First-principles data

## hexagonal BLaPt4 in P6/mmm, No. 191, (10-11) face
r²SCAN+rVV10 results
specific surface energy: 1.8 J/m²

## CsRbCu4O3 in C2/m, no spin
r²SCAN+rVV10 results
volume per atom: 21 Å³ per atom